ScTa5 (P-62m) / vdW-DF / ΔE_f: 0.28 eV/atom
cubic TiAl3N4 (Pm-3m, #221) / PET-OMAD-S (machine-learned potential) / ΔE_f: -1.40 eV/atom